* cubic Y3Ni6Ge2 [Im-3m, no. 229]: r2SCAN, quasi-harmonic to first order average linear CTE at room temperature (r2SCAN) 13.6 ppm/°C, mean αL (r²SCAN, 300–1000 K) 14.4 ppm/°C, thermodynamic Gruneisen parameter γth at room temperature from the r2SCAN meta-GGA 1.89, constant-volume thermal pressure coefficient at room temperature from the r2SCAN functional 4.83 MPa/K
* monoclinic CuTaO3 [C2/m, no. 12]: r2SCAN+rVV10 calculated density 7.32 g/cm3, energy relative to competing phases 63 meV per atom, atomisation energy per atom 6.46 eV atom⁻¹
* monoclinic AgAlSeS(110) slab [Cc, no. 9]: r2SCAN+rVV10 E_surf 0.58 J/m²
* orthorhombic Rb16Fe15VF48 [Fmmm, no. 69]: r2SCAN+U V/N 14.6 Å3/atom
* orthorhombic ordered Hf0.5Ti0.5O2 [P21212, no. 18], neutral O-site vacancy, O-rich growth conditions: r2SCAN defect formation energy 5.80 eV
* orthorhombic NdMg2Ga4(001) slab [Immm, no. 71]: r2SCAN work function φ 3.82 eV
* Mn2Te3O8 [C2/c]: r2SCAN magnetic moment 0.00 μ_B/atom
* trigonal Ti6Al2C(10-10) slab [P-3m1, no. 164]: the study of adsorption in HSE06 (starting from r2SCAN's structures) HSE06 adsorption energy of H -1.28 eV